DFT results

Task: estimate the r2SCANh result for Mg2Pb8SSe4Te5 in Amm2, no. 38 (remark: doubtful: it includes the strain energy of another functional's geometry).
Answer: formation energy referenced to the I4mm phases of Pb4MgS3Se2 and Pb4MgTe3Se2 19.29 meV per atom